DFT results

Q: What does DFT (r2SCAN) give for YbPd2SiP in I4mm?
A: The field gradient Vzz (Si) is 0.48 ×10²¹ V/m², the field gradient's asymmetry (Si) is 0.00, the field gradient Vzz (P) is 2.39 ×10²¹ V/m² and the field gradient's asymmetry (P) is 0.00.

Q: What does DFT (r2SCAN) give for Ba3MgGa4 in Pmmn?
A: The field gradient Vzz (Mg) is 2.02 ×10²¹ V/m², the field gradient's asymmetry (Mg) is 0.65, the quadrupole coupling size (Mg) is 9.74 MHz and the highest NQR line (Mg) is 2.73 MHz.